Mg<sub>2</sub>SnZnO<sub>4</sub> (Pm, monoclinic) by LDA (remark: doubtful: it includes the strain energy of another functional's geometry) => formation enthalpy -2.14 eV per atom
Nb<sub>2</sub>IrPd (P4/mmm, tetragonal) by r2SCAN+rVV10 => formation enthalpy -0.47 eV per atom
Ag<sub>3</sub>AuO<sub>6</sub> (P1, triclinic) by SevenNet-l3i5 (machine-learned potential) => formation enthalpy 0.03 eV per atom
TiRhCu (I4mm) by BLYP (remark: doubtful: it includes the strain energy of another functional's geometry) => formation enthalpy -0.47 eV per atom
ordered Hf<sub>0.8</sub>Zr<sub>0.2</sub>Se<sub>1.6</sub>Te<sub>0.4</sub> (Cm, monoclinic) by r2SCAN+D3(BJ)-ATM (remark: doubtful: it includes the strain energy of another functional's geometry) => formation enthalpy -1.44 eV per atom
KLi<sub>2</sub>F<sub>3</sub> (I4/mmm, tetragonal) by r2SCAN => formation enthalpy -3.08 eV per atom
CoNi<sub>5</sub> (P4/mmm, tetragonal) by PBEsol => formation enthalpy 0.00 eV per atom
TiCo<sub>2</sub>Ni<sub>3</sub>Al<sub>4</sub> (P4mm, tetragonal) by PBEsol => formation enthalpy -0.59 eV per atom